Computed values

ZnCd5STe5 (No. 25), neutral vacant Cd site (Va_Cd) (site 3 of 5), cell size N_atoms = 24 by r²SCAN+rVV10 => calculated largest eigenvalue gap in the neighborhood of the Fermi level 1.023 eV, calculated electronic gap between occupied and empty levels 1.023 eV